Crystal; Space group; Case; Theory; Remark; Result
CsRb intermetallic; P4/mmm, no. 123; -; SCAN; doubtful: it relaxed to a cell whose proportions differ from the given one's by over 8%; computed electronic band gap 0.00 eV
TaPt2Te6 (tantalum platinum telluride); C2/m, no. 12; under 1.5 GPa pressure; DFT-LDA; -; volume 24.8 Å³ per atom